Relaxed structures from a DFT study of a vacancy of O next to a vacancy of O in Y2O3 (Ia-3)

They can include metastable forms, forms that only their symmetry keeps from distorting, and reference structures, such as a clean host or a free molecule. Many lattices were held, and may come from another functional. Learned potentials proposed many of the starting structures, and made any amorphous part.

A supercell with the defect (94 O and 64 Y atoms), relaxed in r2SCAN:
158
Lattice="0 -10.6089 -10.6089 -10.6089 10.6089 0 10.6089 0 -10.6089" pbc="T T T"
O 6.795 -6.685 -20.176
O 9.568 -9.114 -19.839
O 1.379 -1.042 -19.728
Y 7.614 -5.302 -18.574
Y -2.304 0.001 -18.566
Y 5.302 -2.654 -18.218
Y 0.001 2.653 -18.22
O 9.231 -6.343 -17.411
O 3.92 -4.261 -17.402
O 1.382 1.044 -17.407
O 6.349 -6.794 -17.296
O 1.038 -3.813 -17.295
O -1.038 -1.491 -17.295
O 6.799 -3.926 -16.958
O 3.808 -1.377 -16.952
O -1.487 1.382 -16.956
Y 7.956 -7.612 -15.914
Y 5.304 -5.305 -15.913
Y 2.654 -2.998 -15.914
Y -2.655 -2.306 -15.914
Y 0.004 0.009 -15.915
Y 2.656 2.313 -15.92
O 3.809 -6.681 -14.87
O 9.117 -3.926 -14.868
O -3.809 1.376 -14.871
O -1.496 -3.934 -14.834
O 1.497 -1.371 -14.833
O 1.377 -4.265 -14.453
O 4.264 -3.811 -14.535
O -4.264 -1.494 -14.536
O 6.348 -1.489 -14.532
O -1.377 -1.04 -14.453
O 1.055 1.502 -14.537
O -1.043 3.808 -14.534
O 3.925 -9.566 -14.424
O 6.684 -6.347 -14.424
O 3.939 1.049 -14.429
Y 0 -2.652 -13.668
Y 5.304 -7.957 -13.608
Y -2.343 -5.335 -13.267
Y 2.99 -5.291 -13.258
Y -2.99 -0.013 -13.258
Y 2.343 0.03 -13.267
Y 7.615 0.004 -13.26
Y -2.306 5.303 -13.261
Y 0.004 -7.948 -12.916
Y -5.305 -2.655 -12.916
Y 5.305 -2.65 -12.916
Y -0.004 2.644 -12.916
O 1.39 -6.352 -12.095
O -3.918 -4.264 -12.09
O 6.69 -4.259 -12.102
O -6.69 -1.045 -12.102
O 3.919 -1.041 -12.09
O -1.391 1.048 -12.095
O 1.378 4.247 -12.1
O 4.265 -6.795 -11.991
O -4.265 1.49 -11.991
O 6.353 1.499 -11.988
O 4.257 3.805 -11.988
O -1.039 6.794 -11.987
O 1.493 -9.229 -11.652
O 6.798 -1.377 -11.652
O -1.493 3.924 -11.652
O -1.482 -6.649 -11.647
O 3.836 -3.933 -11.649
O -3.834 -1.371 -11.65
O 1.483 1.344 -11.648
Y 0.002 -10.605 -10.61
Y 2.661 -7.615 -10.61
Y 0.042 -5.299 -10.595
Y -2.682 -2.943 -10.58
Y 2.683 -2.362 -10.581
Y -7.958 -2.308 -10.61
Y -5.312 0.005 -10.61
Y -0.043 -0.006 -10.595
Y 5.306 0.001 -10.606
Y -2.66 2.31 -10.61
Y 7.962 2.316 -10.607
Y 2.648 2.988 -10.606
Y -5.296 5.3 -10.611
Y -0.001 5.301 -10.61
Y 5.303 5.303 -10.606
Y -2.651 7.612 -10.61
O -6.799 1.378 -9.564
O 3.814 1.38 -9.567
O -3.81 3.926 -9.564
O 1.492 6.681 -9.568
O -1.491 9.232 -9.568
O 1.525 -3.945 -9.522
O -1.524 -1.36 -9.522
O 1.05 -6.801 -9.228
O -1.376 -4.252 -9.158
O -4.278 -3.827 -9.219
O -6.349 -1.493 -9.228
O 4.278 -1.479 -9.219
O 1.376 -1.052 -9.159
O -1.05 1.496 -9.229
O 1.041 3.809 -9.23
O -4.259 6.797 -9.228
O -3.932 1.046 -9.116
O 6.691 1.048 -9.118
O -6.677 4.259 -9.116
O 3.918 4.256 -9.118
O -1.379 6.346 -9.119
Y 0 -2.652 -8.315
Y -5.304 2.652 -8.301
Y 5.305 2.652 -8.302
Y 0 7.957 -8.304
Y -7.612 -0.001 -7.958
Y 2.995 -0.003 -7.965
Y -2.996 5.305 -7.958
Y 2.305 5.304 -7.957
Y 2.322 -5.313 -7.939
Y -2.322 0.008 -7.939
Y 0 2.651 -7.611
Y -5.301 7.958 -7.61
O -3.929 -1.045 -6.789
O 1.378 1.037 -6.802
O -1.382 4.26 -6.799
O -6.679 6.349 -6.79
O -3.92 9.566 -6.793
O 1.039 -3.811 -6.679
O -1.039 -1.494 -6.679
O -6.345 1.491 -6.685
O 4.26 1.489 -6.688
O -4.264 3.814 -6.686
O 3.81 -1.379 -6.349
O -1.488 1.382 -6.34
O -9.12 3.923 -6.34
O 1.487 3.922 -6.348
O -3.808 6.681 -6.344
Y -0.001 -5.302 -5.304
Y -2.649 -2.31 -5.302
Y -5.3 -0.002 -5.307
Y 0.002 -0.002 -5.303
Y 5.305 0.001 -5.304
Y 2.653 2.307 -5.306
Y -2.656 2.992 -5.311
Y -5.308 5.306 -5.307
Y -0.004 5.295 -5.306
Y -7.959 7.614 -5.303
O 1.492 -1.379 -4.259
O -3.81 1.378 -4.263
O -6.798 3.926 -4.262
O 1.044 1.496 -3.925
O -1.055 3.803 -3.928
O -6.348 6.793 -3.924
O -1.378 -1.042 -3.808
O -3.938 4.255 -3.82
O -9.23 6.346 -3.809
Y 0 -2.652 -2.995
Y -5.305 2.652 -2.997
Y 2.307 0.001 -2.652
Y -7.614 5.301 -2.651
O -1.377 1.057 -1.492
O -9.569 9.119 -1.378
O -6.797 6.681 -1.043
